First-principles data

When SrTaH7 (P21/m) is calculated with DFT-HSE06, the length of lattice vector a is 3.767 Å, the lattice constant b is 6.899 Å, the cell parameter along the c axis is 6.894 Å, the crystallographic density D<sub>x</sub> is 5.133 g/cm³, the nearest-neighbor distance averaged over all atoms is 1.878 Å and the β angle of the conventional unit cell is 95.68 degrees. When Pd8Ga6SnGe (R3) (-0.5% biaxial strain in the (0001) plane) is calculated with PET-OMAD-S (machine-learned potential), the volume is 15 Å³ per atom. When AlFe<sub>2</sub>Ti (P4/mmm, #123) is calculated with BEEF-vdW, the electronic density of states near the Fermi level (within about 0.2 eV) is 0.949 states/eV per atom, the average Fermi velocity is 2.378 10⁵ m/s, the spin polarisation near the Fermi level is -57.08 %, the max. atomic spin moment m<sub>s</sub> is 0.455 μB, the magnetocrystalline anisotropy energy E<sub>MCA</sub> (positive favors an easy axis) is 0.008 meV/atom and the magnetocrystalline anisotropy energy density (positive for an easy axis) is 0.109 MJ/m³. When Lu<sub>2</sub>Ni<sub>2</sub>Zn (Immm, #71) (-4.5% strain along the [100] axis, no transverse cell relaxation) is calculated with PET-OMat-S (machine-learned potential), the strain-induced change in total energy is 17.57 meV/atom and the uniaxial stress σ (positive in tension) is -7.242 GPa.